Calculated properties

We ran RPBE on Mn at the Σ11 (332)[1-10] symmetric tilt grain boundary in bcc Mo (1.07 solute atoms per nm²) (remark: the same calculation in r2SCAN missed its lab check) and found that its lowest segregation energy E_seg,min with respect to the most stable solute site in bulk Mo (negative if bound) is -0.64 eV.